Computed values

[r2SCAN meta-GGA] a Si vacancy near the interface of nitrided SiO2 on the polar faces of 4H-SiC, 5.8 Å into the 4H-SiC from interface 1, the Si face, (0001), of 4H-SiC against nitrided SiO2, at a site bonded to 4 C (remark: one site in one model; the defect moves or rebonds away from this site; includes a wider rearrangement of the stack; the same calculation in HSE06 missed its lab check): Hubbard U of the defect level, U_eff, with q = +1 as the middle charge state = 0.60 eV, Hubbard U of the defect level, U_eff, with q = 0 as the middle charge state = -0.05 eV
[r2SCAN meta-GGA] extra boron atom in an interstitial position near the (001) Si/SiO2 boundary (atomistic model 2), 0.6 Å into the Si from interface 1, bonded to 2 O + 1 Si at charge +1, bonded to 2 O + 1 Si at charge -1 (remark: one site in one model; includes a wider rearrangement of the stack; not converged with the cell's size; the same calculation in HSE06 missed its lab check): Hubbard U of the defect level, U_eff, with q = 0 as the middle charge state = 0.80 eV